DFT (r2SCAN) gives a (110) thin film of GaO (approximately 9 Å thick, with In on the outermost Ga sites) (remark: doubtful: a missing or small moment may come from starting with too little spin, or none) a density of states within about 0.2 eV of the Fermi energy of 0.361 states/eV per atom.
MACE-MPA-0 (machine-learned potential) gives ZrPt7Ge2 (I4/mmm, no. 139) (remark: without LO-TO splitting) an ω_max(Γ) of 239 cm⁻¹.
hybrid DFT (HSE06) gives antimony substituting for nickel in L12 Ni3Ge (4.17% Sb doping) a density of states within about 0.4 eV of the Fermi energy of 0.386 states/eV per atom.
r²SCAN+SOC gives a neutral Ta-on-Ir antisite (next to 12 Ir) in TaIr7 (Fm-3m) (32-atom cell, Ta-rich) (remark: doubtful: it includes the strain energy of another functional's geometry) an E_f of -3.12 eV.
SevenNet-l3i5 (machine-learned potential) gives MgFeO2 (P4/mmm, no. 123) a mixing enthalpy with respect to Fm-3m FeO and Fm-3m MgO of 91.28 meV per atom.
PET-OMat-S (machine-learned potential) predicts that La2AsSb (P4/mmm, no. 123) has a volume of 32.5 Å³ per atom.
r²SCAN-L predicts that Cd substituting for Cu (site 2 of 3) in Ni4Cu3Al7 (Amm2) (16.7% Cd) has a density of states within about 0.4 eV of the Fermi energy of 0.283 states/eV per atom.
rev-vdW-DF2 predicts that NbW3Se5Te3 (P1) has a density of states within about 0.4 eV of the Fermi energy of 0.452 states/eV per atom.
DFT (r2SCAN) gives a neutral missing phosphorus atom in MgGeP2 (P-4m2, no. 115) (32 atoms/cell) a theoretical energy of the lowest unoccupied state relative to the highest occupied state of 0.000 eV.
Stillinger-Weber (force field) predicts that CdHg2S3 (Imm2) has a volume of 25.0 Å³ per atom.
hybrid DFT (HSE06) gives a neutral C-on-Al antisite in Ta5WAl2C4 (P-3m1) (48-atom cell) a density of states within about 0.4 eV of the Fermi energy of 0.227 states/eV per atom.
vdW-DF-C09 gives Fe substituting for Pt (site 3 of 3) in TiVPt3Si5 (P3m1) (1 in 9) a density of states within about 0.4 eV of the Fermi energy of 0.511 states/eV per atom.
DFT (r2SCAN) predicts that a (1 1 0) slab of MnCoGa (I4mm, no. 107) (film thickness 6.3 Å) (remark: doubtful) has an E_vac − EF of 4.64 eV.
DFT (r2SCAN) predicts that the (110) surface of ZrGeO4 (I41/amd) (7.1 Å film) has an ionization potential (IP) of 7.99 eV.
DFT (r2SCAN) gives the (010) surface of AgCd2GaSe4 (Cm) (6.3 Å film) a specific surface energy of 0.30 J/m^2.
hybrid DFT (HSE06) gives a (1 0 0) slab of Ca4GeS5 (I4, no. 79) (film thickness 17.7 Å) a theoretical band-gap energy of 3.00 eV.
MACE-MPA-0 (machine-learned potential) predicts that Sc2Mn2PbSi (Imma, no. 74) has a transverse sound velocity vt of the polycrystalline aggregate of 2.421 km/s and a ΘD (elastic) of 301.7 K.
hybrid DFT (HSE06) predicts that potassium substituting for cesium (site 1 of 2) in Cs3RhF6 (R-3, no. 148) (1 of 9 replaced) (remark: doubtful: it relaxed to a cell whose proportions differ from the given one's by over 8%) has a theoretical largest energy gap near the Fermi level of 4.672 eV and a theoretical energy of the lowest unoccupied state relative to the highest occupied state of 4.672 eV.
hybrid DFT (HSE06) predicts that cerium substituting for titanium in C54-TiSi2 (1 of 12 replaced) (remark: doubtful: it includes the strain energy of another functional's geometry) has an energy of substitution of 2.95 eV.
hybrid DFT (HSE06) gives a (0 0 1) slab of Sr2NbN3 (C2/c, no. 15) (film thickness 18.7 Å) a specific surface energy of 0.90 J/m^2.
hybrid DFT (HSE06) predicts that a (100) thin film of Rh4NiZn (ca. 13 Å thick, in the ordered crystal's own setting, outermost Ni sites occupied by Fe) has a density of states within about 0.2 eV of the Fermi energy of 0.428 states/eV per atom, a degree of spin polarisation around EF of -31.91 % and a maximum site-projected spin moment of 3.645 Bohr magnetons.
DFT (r2SCAN) gives indium substituting for germanium in CdGePAs (C2, no. 5) (1 of 10 replaced) a cell length a of 8.306 Å, a cell parameter along the b axis of 11.18 Å, a lattice parameter c of 5.827 Å, a mean distance between the dopant and its 4 nearest neighbours of 2.564 Å and a relative change in volume per atom of 1.183 %.
MACE-MPA-0 (machine-learned potential) predicts that Nb5S2 (I4/mmm, no. 139) has an elastic stiffness constant C44 of 31.95 GPa and an isotropic Poisson ratio (VRH) of 0.288.
DFT (r2SCAN) gives silver substituting for magnesium in huanzalaite (MgWO4) (1 of 4 replaced) an energy of substitution of 6.90 eV.